First-principles data

cubic Laves phase MgZn2, neutral Mg vacancy, in the magnesium-rich limit, using a cell of 24 atoms | PW91 (remark: doubtful: it includes the strain energy of another functional's geometry) | defect formation energy 0.86 eV
ordered MgSe0.75Te0.25 (space group P3m1), neutral Te vacancy, vs. pure elements, 32 atoms/cell | DFT (PBEsol) | defect formation energy 2.89 eV
Nb2GaC (space group P6_3/mmc), neutral H interstitial defect, vs. pure elements, 32 atoms/cell | DFT (PBE) (remark: doubtful: it includes the strain energy of another functional's geometry) | defect formation energy 0.46 eV
B2 AlIr (space group Pm-3m), neutral Al-on-Ir antisite defect, in the iridium-rich limit, using a cell of 32 atoms | DFT (PBE) (remark: doubtful: it includes the strain energy of another functional's geometry) | defect formation energy 4.04 eV
VMoN2 (space group P63/mmc), neutral Mo vacancy, 32-atom cell, from the pure elements | DFT (PBE) | defect formation energy 1.52 eV
TaCu (space group R-3m), neutral H interstitial defect, in the copper-rich limit, using a cell of 32 atoms | SevenNet-l3i5 (machine-learned potential) | defect formation energy -0.39 eV
CaB6 (space group Pm-3m), neutral B vacancy, in the boron-rich limit, using a cell of 56 atoms | SevenNet-0 (machine-learned potential) | defect formation energy 2.32 eV
Ge2N2O (space group Cmc2_1), neutral O interstitial, vs. pure elements, 30 atoms/cell | DFT (PBEsol) | defect formation energy 0.85 eV
ordered Mg0.5Hg0.5S (space group P-4m2), neutral Mg interstitial, vs. pure elements, 32 atoms/cell | PET-MAD-S 1.6 (machine-learned potential) | defect formation energy 0.36 eV
GeSSe (space group P-3m1), neutral S-on-Ge antisite (next to 6 Se), 54-atom cell, from the pure elements | r2SCAN+D3(BJ) | defect formation energy 1.32 eV
HfTi2GeO8 (space group P2/m), neutral Ge-on-Ti antisite defect, vs. pure elements, 24 atoms/cell | DFT (PBE) | defect formation energy 4.54 eV
Na2Li4InSb (space group R-3m), neutral Na vacancy, vs. pure elements, 32 atoms/cell | PET-MAD-S 1.6 (machine-learned potential) | defect formation energy 0.56 eV
MoSeTe (space group Cm), neutral Mo vacancy (next to 1 Se and 5 Te), 24-atom cell, from the pure elements | MACE-MPA-0 (machine-learned potential) (remark: doubtful: it includes the strain energy of another functional's geometry) | defect formation energy 2.45 eV
MgCN2 (space group R-3m), neutral Mg vacancy, vs. pure elements, 32 atoms/cell | MACE-MPA-0 (machine-learned potential) | defect formation energy 5.55 eV
Hf2ZrSnO8 (space group Pmmm), neutral O vacancy (next to 3 Hf), vs. pure elements, 24 atoms/cell | DFT (PBEsol) (remark: doubtful) | defect formation energy 7.13 eV
InSi2TaO8 (space group I-4m2), neutral O interstitial, vs. pure elements, 36 atoms/cell | BLYP (remark: doubtful: it includes the strain energy of another functional's geometry) | defect formation energy 2.61 eV